Calculated properties

| formula | symmetry | system | method | result |
|---|---|---|---|---|
| ScMg₆Ca | P6̄m2, no. 187 | at the lattice parameters of CaMg₆Y | PBEsol | density of states N(E) averaged over approximately EF ± 0.2 eV 0.818 states/eV per atom |
| hcp In | - | - | HISS | density of states N(E) averaged over approximately EF ± 0.2 eV 0.407 states/eV per atom; average electron speed at the Fermi level 16.10 10⁵ m/s |
| rock-salt GaTe | Fm3̄m, no. 225 | -1% axial strain in the [111] direction | HISS+SOC | density of states N(E) averaged over approximately EF ± 0.2 eV 0.377 states/eV per atom; average electron speed at the Fermi level 11.83 10⁵ m/s; ΔE vs. the undeformed cell -0.344 meV atom⁻¹; σ (uniaxial, tension positive) 0.138 GPa |
| Ge₃S₂Se₂Te₂ | P3m1, no. 156 | - | vdW-DF-cx | density of states N(E) averaged over approximately EF ± 0.2 eV 0.524 states/eV per atom |
| B3AlP3As | Amm2 | at 1.5 GPa | LDA | density of states N(E) averaged over approximately EF ± 0.2 eV 0.054 states/eV per atom |
| Pt5SnSi | P4/mmm | - | vdW-DF | density of states N(E) averaged over approximately EF ± 0.2 eV 0.166 states/eV per atom |
| Pd₂Ta₅ | I4/mmm, no. 139 | (001) biaxial strain, ε = +2.4% | PBEsol+SOC | density of states N(E) averaged over approximately EF ± 0.2 eV 0.924 states/eV per atom |
| Pd₅AgTa₄ | Cmmm, no. 65 | - | r2SCAN | density of states N(E) averaged over approximately EF ± 0.2 eV 0.592 states/eV per atom |
| TiVCN | P4/nmm, no. 129 | - | HSE06 | density of states N(E) averaged over approximately EF ± 0.2 eV 0.406 states/eV per atom |
| AlLi₂CaS₄ | I4̄2m, no. 121 | - | HSE06 | density of states N(E) averaged over approximately EF ± 0.2 eV 0.654 states/eV per atom |
| AuPdCuLa | Pmmm, no. 47 | - | TPSS | density of states N(E) averaged over approximately EF ± 0.2 eV 0.643 states/eV per atom; average electron speed at the Fermi level 3.980 10⁵ m/s |
| InLiTiZr | P4mm, no. 99 | - | LDA | density of states N(E) averaged over approximately EF ± 0.2 eV 0.547 states/eV per atom |
| CuBa₂ | I4/mmm, no. 139 | at the lattice parameters of Ba₂Ag | r2SCAN | density of states N(E) averaged over approximately EF ± 0.2 eV 0.948 states/eV per atom; average electron speed at the Fermi level 3.775 10⁵ m/s |
| Ga₃NPSb | P3m1, no. 156 | - | LDA | density of states N(E) averaged over approximately EF ± 0.2 eV 0.171 states/eV per atom |
| V2Au | C2/m | -0.8% uniaxial strain along [001] | r2SCAN+SOC | density of states N(E) averaged over approximately EF ± 0.2 eV 0.945 states/eV per atom; ΔE vs. the undeformed cell 0.328 meV atom⁻¹; σ (uniaxial, tension positive) -0.856 GPa |
| ThCr2Si2-type Pd₂LaAs₂ | - | at the lattice parameters of CaPd₂As₂ | SCAN | density of states N(E) averaged over approximately EF ± 0.2 eV 0.297 states/eV per atom |